crystal & system & theory & remark & result \\
\hline
full-Heusler SnZrNi2 & geometry optimized at the r²SCAN level & HSE06 + Boltzmann transport with a constant relaxation time & the same calculation in r2SCAN missed its lab check on Hall coefficients for a constant mean free path & ordinary Hall coefficient for ωcτ ≪ 1 at 295 K (RH < 0 for electrons) 2.42 ×10⁻¹⁰ m³/C \\
neutral Cu atom interacting with a neutral Se atom in vacuum & zero of energy at infinitely separated atoms, lowest electronic state obtained & scalar-relativistic r2SCAN & not checked against measurements & interaction energy ΔE_int at 0.25 Å 10061.2 eV; interaction energy ΔE_int at 0.3 Å 6642.9 eV; interaction energy ΔE_int at 0.35 Å 4391.3 eV; interaction energy ΔE_int at 0.4 Å 2998.7 eV; interaction energy ΔE_int at 0.45 Å 2133.3 eV; interaction energy ΔE_int at 0.5 Å 1560.9 eV \\